Zr₅N₅O₂ (C2/m), neutral O-site vacancy, supercell of 36 atoms
functional: BLYP
mean density of states in a window of roughly ±0.4 eV centred on E_F: 0.179 states/eV per atom

Sc3Ni4P4 (C2/m), neutral P vacancy (9-fold site), 33-atom cell, from the pure elements
functional: DFT-r2SCAN
defect formation enthalpy ΔH_f: 3.1 eV

Ir₂Ni₄In₂C (P4/mmm)
functional: rev-vdW-DF2
remark: doubtful: the average over energy may be far from the value at the Fermi level itself, and can even change the other way
mean density of states in a window of roughly ±0.4 eV centred on E_F: 0.532 states/eV per atom

CuFeSe2 (P-42m)
functional: r²SCAN+rVV10
maximum local spin moment: 3.439 Bohr magnetons

Au₄Cu₅Zn (C2/m)
functional: PET-OMAD-S (machine-learned potential)
compression modulus: 150 GPa

(100)-oriented BaNiO₂ surface (Cmcm), d_slab = 14.1 Å
functional: DFT-HSE06
ionization potential: 4.4 eV

Fe₂Co₃Ni₄ (C2/m), Pd replacing Ni (next to 5 Co, 2 Fe and 5 Ni), 1 of 16 replaced
functional: DFT-PBEsol
substitution energy: 0.3 eV

SrSiV₂O₈ (P-3)
functional: LDA+U
electron effective mass: 2.56 m_0